Calculations on Mn2O3 (C2/c, No. 15) with r2SCAN+U yield an electron DOS effective mass of 4.9 m0, an effective density of states in the conduction band at 300 K of 2.7e+20 per cm³, an energy offset of the next same-spin conduction band of 0.65 eV, an effective hole mass of 5.1 m0, a hole density-of-states effective mass of 7.4 m0 and an effective density of states in the valence band at 300 K of 5e+20 per cm³.